Q: What does r2SCAN give for a Zn atom (neighbours O at 1.86, 1.97, 2.01 and 2.06 Å; H at 1.85 Å; nearest metal Zn at 2.81 Å; 1.85 Å from the defect) at interstitial H (charge 0; as H on metal; nearest metals Zn at 1.9 Å, In at 2.7 Å, Ga at 2.9 Å, Ga at 3.2 Å and In at 3.2 Å) in am-InGaZnO4 (remark: a learned potential made the glass; the structure isn't a minimum in HSE06; this form is never the stable one in HSE06)?
A: The net s spin on the atom (in its PAW sphere) is -0.014 electrons, the net p spin on the atom (in its PAW sphere) is 0.000 electrons and the net d spin on the atom (in its PAW sphere) is 0.065 electrons.